DFT results

formula & symmetry & system & method & remark & result \\
\hline
FrAg2CuS2 & #12 & - & DFT (r2SCAN) & - & lattice constant a 9.586 Å; lattice constant b 5.914 Å; lattice constant c 6.573 Å; density 5.050 g/cm³; mean distance to the nearest neighbour 2.486 Å; mean distance from S to its 3 nearest neighbours 2.310 Å \\
cobalt metal & #191 & (0001) facet, 8.8 Å film & DFT (PBEsol) & - & mean distance to the nearest neighbour 2.304 Å; distance between the film's outermost nuclei 7.038 Å; shortest distance between two atoms 2.250 Å \\
rubidium ozonide & #14 & (001) facet, 7.4 Å film & DFT (r2SCAN) & - & ionization potential 4.3 eV \\
Sc2Ir & #227 & Ti substituting for Sc (Ti(Sc)) (6-fold site), 1 in 16 & DFT (r2SCAN) & - & substitution energy -0.3 eV \\
Co3Ni & Pm-3m & (111) surface, 8.0 Å film & DFT (r2SCAN) & - & surface energy 2.3 J/m² \\
ZrTiCu & P4/nmm & (100) surface, 7.6 Å film & HISS & - & work function 3.3 eV \\
LaRu2SiAs & I4mm & - & hybrid DFT (HSE06) & doubtful: it includes the strain energy of another functional's geometry & formation energy -1.1 eV per atom \\
YAlSi & #189 & (10-10) facet, 18.1 Å film & DFT (PBEsol) & - & work function 3.2 eV \\
Mo2V2S3Se5 & #6 & Ta substituting for vanadium (Ta(V)) (site 2 of 2), 1 in 4 & r2SCAN+D3(BJ) & - & density of states within about 0.4 eV of the Fermi level 0.493 states/eV per atom \\
TiNb3C2P2 & P3m1 & (11-20) surface, 6.5 Å film & DFT (r2SCAN) & - & density of states within about 0.2 eV of the Fermi level 0.563 states/eV per atom \\
Pt2Cu & - & (0001) film, about 13 Å thick, with Ni for the outermost Pt & DFT (r2SCAN) & - & work function 5.0 eV \\
MgHgZnSe3 & #156 & - & DFT (r2SCAN) & - & calculated widest gap near the Fermi level 0.734 eV; calculated gap between filled and empty levels 0.734 eV \\